Computed values

Q: What does r2SCAN+rVV10//rev-vdW-DF2 give for H abstraction from adsorbed cyclo[CH₂CH₂CH₂CH₂CH₂CH] giving adsorbed cyclo[CH₂CH₂CH₂CH₂CHCH] and adsorbed H on Ru/Si-terminated CsCl-type RuSi(110) (remark: not checked against measurements)?
A: The ΔE of reaction with adsorbates at infinite separation is 0.06 eV.

Task: estimate the RPBE//rev-vdW-DF2 result for the reaction CH2C(O)CHC(CH2)O* → CH2C(CH)O* + CH2CO* on Ru(10-15) (remark: not checked against measurements).
Answer: ΔE of reaction with adsorbates at infinite separation 0.35 eV

Task: estimate the HSE06-D3(BJ)//r2SCAN+rVV10 result for the reaction MoCl5 → MoCl4* + Cl* at a full inhibitor layer of acetylacetone (enol) (bound by Hacac + OH* → C5H7O2* + H2O; 3.1 per nm²) on a-Ta₂O₅ slab with 4.7 surface OH per nm² (lateral cell area: 1.27 nm²) (remark: not checked against measurements; a product has no bond to the surface, and might desorb; a surface atom is drawn up, over an unknown barrier; one patch of a glass that a learned potential made; other bonds change too; the slab has a lower form).
Answer: energy of the adsorbed products relative to the separated reactants -2.77 eV

Q: What does optB88-vdW//r2SCAN+rVV10 give for the reaction Ru(tmm)(CO)3 → Ru(tmm)(CO)2* + CO (Ru(tmm)(CO)3 = tricarbonyl(trimethylenemethane)ruthenium) at a full inhibitor layer of acetylacetone (enol) (bound by Hacac + OH* → C5H7O2* + H2O; 3.3 per nm²), less one molecule per cell, on amorphous HfO2 with 6.7 OH per nm² (1.19 nm² cell) (remark: not checked against measurements; one patch of a glass that a learned potential made)?
A: The energy of the adsorbed products relative to the separated reactants is 1.14 eV and the overall energy change of reaction from isolated reactants to isolated products is 1.07 eV.

Q: What does optB88-vdW//r2SCAN+rVV10 give for the reaction [C5H7O2]* + Hf(NMe2)4 → NMe2* + [C5H7O2]Hf(NMe2)3* (Hf(NMe2)4 = tetrakis(dimethylamido)hafnium) at a full inhibitor layer of acetylacetone (enol) (bound by Hacac → C5H7O2* + ½ H2; 3.3 per nm²) on bare Mo(110) slab (lateral cell area: 1.54 nm²) (remark: not checked against measurements)?
A: The energy of the adsorbed products relative to the separated reactants is 0.87 eV.

Q: What does rev-vdW-DF2 give for the surface reaction CH₃C(C)(CH₃)NH₂_ads → CH₃C(C)(CH₂)NH₂_ads + H_ads on single-crystal Co(0001) (remark: not checked against measurements)?
A: The ΔE of reaction with adsorbates at infinite separation is 0.30 eV.

Task: estimate the RPBE//rev-vdW-DF2 result for the surface reaction CH₃CH(CH₃)O_ads → CH₃C(CH₃)O_ads + H_ads on single-crystal Cu(111) (remark: not checked against measurements).
Answer: ΔE of reaction with adsorbates at infinite separation 0.22 eV

Task: estimate the RPBE//rev-vdW-DF2 result for the surface reaction Ir(CH₂CHCH₂)(CO)₃* + O* ⟶ Ir(CH₂CHCH₂)(CO)₂* + CO₂* on the Ir(111) slab (remark: this method puts whole depositions too far uphill; a bond is so stretched that an adsorbate may be little more than its pieces; a ligand is bound by another atom than usual).
Answer: ΔE of reaction with adsorbates at infinite separation -0.71 eV

Task: estimate the r2SCAN+rVV10//rev-vdW-DF2 result for decomposition of adsorbed CF₃C(O)₂CHC(CF₃)O to adsorbed CHC(CF₃)O and adsorbed CF₃C(O)O on the Rh(211) surface (remark: not checked against measurements; the slab's lower magnetic state isn't used).
Answer: ΔE of reaction with adsorbates at infinite separation -0.85 eV

Task: estimate the optB88-vdW//rev-vdW-DF2 result for the reaction SiI2* → SiI* + I* on Co/Si-terminated CoSi(100) (remark: not checked against measurements).
Answer: ΔE of reaction with adsorbates at infinite separation 0.02 eV

Q: What does r2SCAN+rVV10//rev-vdW-DF2 give for the reaction CH3O* → HCHO* + H* on Si-terminated ZrSi2(021) (axes c < a < b) (remark: not checked against measurements)?
A: The ΔE of reaction with adsorbates at infinite separation is 0.40 eV.

Q: What does r2SCAN+rVV10//rev-vdW-DF2 give for the elementary step Al(CH₃)₂Cl* + IrF₆* → Al(CH₃)₂ClF* + IrF₅* on Al/Ir-terminated IrAl(110) (remark: this method puts whole depositions too far uphill; the surface itself rearranges)?
A: The ΔE of reaction with adsorbates at infinite separation is -2.45 eV.

Q: What does r2SCAN+rVV10 give for the reaction Mo(CO)6 → Mo(CO)5* + CO at a full inhibitor layer of acetylacetone (enol) (bound by Hacac + OH* → C5H7O2* + H2O; 3.6 per nm²) on amorphous Al2O3 with 7.2 OH per nm² (1.11 nm² cell) (remark: not checked against measurements; a surface atom is drawn up, over an unknown barrier; one patch of a glass that a learned potential made; the slab has a lower form)?
A: The energy of the adsorbed products relative to the separated reactants is 1.31 eV and the overall energy change of reaction from isolated reactants to isolated products is 1.33 eV.

Task: estimate the rev-vdW-DF2 result for the surface reaction Ta(NH₃)Cl₂(ads) → Ta(HCl)(NH₂)Cl(ads) on N-terminated ε-TaN(101̄1) (remark: this method puts whole depositions too far uphill).
Answer: ΔE of reaction with adsorbates at infinite separation 1.26 eV

Q: What does r2SCAN+rVV10//rev-vdW-DF2 give for the reaction SiHF3* → SiF3* + H* on Si-terminated NiSi2(111) (remark: not checked against measurements)?
A: The ΔE of reaction with adsorbates at infinite separation is -0.80 eV.

Q: What does PBE0-D3(BJ) on r2SCAN+rVV10 geometries give for the reaction Si-O + H2O → Si-OH + H-O of one molecule with one Si-O bond in a-ZrSiO₄ (for cleavage of an individual 1.67 Å Si–O bond chosen for a low-lying transition state, target Si bearing 4 O, departing O shared by 1 Si and 2 Zr at 98° and 105° to that bond) (remark: the same calculation in r2SCAN+rVV10 missed its lab check on reaction energies; a learned potential made the glass; the search is unsure in glasses with a metal)?
A: The reaction energy relative to the gas-phase molecule and the pristine glass (negative = exothermic) is -0.56 eV.